r²SCAN run on w-AlN finished: theoretical band gap Eg = 4.9 eV [lab value: band gap 6.28 eV (wurtzite, 300 K)]
LDA run on Al₃Ga₂InSb₆ [C2, no. 5], (100) face, 6.7 Å thin film finished: theoretical band gap Eg = 0.4 eV
PBEsol run on Al₄GaInP₆ [P3m1, no. 156] finished: E_f = -0.5 eV atom⁻¹
PET-OMAD-S+D3(BJ) (machine-learned potential) run on sulvanite-type TaCu₃S₄ finished: average volume per atom = 19 A^3/atom
rev-vdW-DF2 run on α-SnO [P4/nmm, no. 129], sheet, N = 4 layers finished: CBM depth below vacuum = 4.0 eV [lab value: SnO (P4/nmm): electron affinity 3.8 eV (printed film about 4 nm thick, UPS)]
MACE-MPA-0 (machine-learned potential) run on 1T-TiSe₂, Ta substituting for Ti (Ta_Ti), -3.6% biaxial strain in the (0001) plane, 1/9 doping (remark: doubtful: it includes the strain energy of another functional's geometry) finished: substitution energy = 0.7 eV
rev-vdW-DF2 run on GeSb₂SeTe₃ [R3m, no. 160], sheet, layer number N = 1 finished: E_f = -0.1 eV atom⁻¹
r²SCAN run on Zn₂C [P4₂/mnm, no. 136], (001) face, 4.9 Å thin film finished: surface energy per unit area = 1.7 J/m^2
PBE+D3(BJ) run on NbS₂Cl₂ [C2/m, no. 12], neutral Cl vacancy defect (Vac_Cl), 30-atom supercell finished: mean radial displacement of the defect's first coordination shell (positive outward) = 0.125 Å, maximum host-atom displacement = 0.177 Å
LDA run on wurtzite MgTe, (101̄0) face, 15.8 Å thin film finished: CBM depth below vacuum = 3.6 eV
rev-vdW-DF2 run on SnSi₂Ge₃ [Pmn2₁, no. 31], Al substituting for Si (Al_Si) (site 1 of 2), 1/8 substitution finished: theoretical E_gap (HOMO-LUMO) = 0.000 eV
PBEsol run on Mg4ZnO5 [C2/m] finished: theoretical Eg (direct) = 3.864 eV